r2SCAN, harmonic predicts that Fe13Ge3 (space group Pm-3m) has a lowest optical phonon at Γ (negative if imaginary) by r2SCAN of 93 cm⁻¹, a highest phonon at Γ without the LO shift by r2SCAN of 302 cm⁻¹, a lowest phonon among the waves that double the cell (negative if imaginary) by r2SCAN of 47 cm⁻¹, a most imaginary phonon (negative, or 0 if there is none) by r2SCAN of 0 cm⁻¹, a top of the phonon spectrum by r2SCAN of 302 cm⁻¹ and a mean phonon frequency by r2SCAN of 200 cm⁻¹. r2SCAN, harmonic predicts that ScPd3Sn (space group Cmcm) has a lowest optical phonon at Γ (negative if imaginary) by r2SCAN of -25 cm⁻¹, a highest phonon at Γ without the LO shift by r2SCAN of 222 cm⁻¹, a lowest phonon among the waves that double the cell (negative if imaginary) by r2SCAN of -26 cm⁻¹, a most imaginary phonon (negative, or 0 if there is none) by r2SCAN of -26 cm⁻¹ and a top of the phonon spectrum by r2SCAN of 233 cm⁻¹. r2SCAN, harmonic predicts that MgAl2SiN4 (space group Pmn21) has a lowest optical phonon at Γ (negative if imaginary) by r2SCAN of 230 cm⁻¹, a highest phonon at Γ without the LO shift by r2SCAN of 889 cm⁻¹, a lowest phonon among the waves that double the cell (negative if imaginary) by r2SCAN of 161 cm⁻¹, a most imaginary phonon (negative, or 0 if there is none) by r2SCAN of 0 cm⁻¹, a top of the phonon spectrum by r2SCAN of 983 cm⁻¹ and a mean phonon frequency by r2SCAN of 532 cm⁻¹. r2SCAN, harmonic gives rock-salt scandium monosulfide a lowest optical phonon at Γ (negative if imaginary) by r2SCAN of 315 cm⁻¹, a highest phonon at Γ without the LO shift by r2SCAN of 315 cm⁻¹, a lowest phonon among the waves that double the cell (negative if imaginary) by r2SCAN of 64 cm⁻¹, a most imaginary phonon (negative, or 0 if there is none) by r2SCAN of 0 cm⁻¹, a top of the phonon spectrum by r2SCAN of 332 cm⁻¹ and a mean phonon frequency by r2SCAN of 222 cm⁻¹.